La7Pt2Te2 (Imm2), K substituting for La (3-fold site), 1 in 21 by HSE06 → electronic DOS in a window of about ±0.4 eV centered on the Fermi energy 0.777 states/eV per atom
CoNiAl6 (P-6m2), Pt substituting for Ni, 1 in 4 by vdW-DF → electronic DOS in a window of about ±0.4 eV centered on the Fermi energy 0.348 states/eV per atom
CaCu₄As₂ (R-3m), point defect Hg_Cu (next to 4 As and 6 Cu), 1 of 16 replaced by GAM → electronic DOS in a window of about ±0.4 eV centered on the Fermi energy 0.200 states/eV per atom
Sr2FeAuO6 (R-3), La substituting for Sr, 1 in 6 by PBEsol (remark: not the ground state; doubtful: the cell isn't fully relaxed) → electronic DOS in a window of about ±0.4 eV centered on the Fermi energy 0.275 states/eV per atom, spin polarisation in the vicinity of the Fermi level -17.21 %, total spin moment ms of the cell 10.54 Bohr magnetons, maximum spin magnetic moment on a single atom 2.637 Bohr magnetons
Y2Cu4GaAl3 (C222) by HSE06 → electronic DOS in a window of about ±0.4 eV centered on the Fermi energy 0.405 states/eV per atom
Zr₂VCN₂ (P3m1), point defect Vac_N⁰ (next to 6 Zr), supercell size: 24 atoms by PBEsol → electronic DOS in a window of about ±0.4 eV centered on the Fermi energy 0.467 states/eV per atom, spin polarisation in the vicinity of the Fermi level 1.15 %, total spin moment ms of the cell 0.175 Bohr magnetons, maximum spin magnetic moment on a single atom 0.263 Bohr magnetons
Yb₇Au₃ (P6₃mc) by r2SCAN+rVV10 (remark: doubtful: the average over energy may be far from the value at the Fermi level itself, and can even change the other way) → electronic DOS in a window of about ±0.4 eV centered on the Fermi energy 6.504 states/eV per atom
L12 Ni₃Sn, point defect Ag_Ni, 1 of 24 replaced by PBEsol → electronic DOS in a window of about ±0.4 eV centered on the Fermi energy 0.664 states/eV per atom